We ran PBE+D3 on a two-dimensional crystal of InTe (bilayer, 0° twist, Te atop Te) and found that its EA is 4.0 eV.
We ran r²SCAN+D3(BJ) on a two-dimensional crystal of Al₂TeSe (bilayer, one layer rotated by 180°, Se at the hollow site) (remark: doubtful) and found that its EA is 3.6 eV.
When a two-dimensional crystal of CdBr₂ (parallel-stacked bilayer with Br directly above non-interfacial Br) is calculated with r²SCAN+D3(BJ), the EA is 3.8 eV.
We ran SCAN on a two-dimensional crystal of WSeTe (2L, parallel, top-layer Te over bottom-layer Se) (remark: doubtful) and found that its EA is 4.6 eV.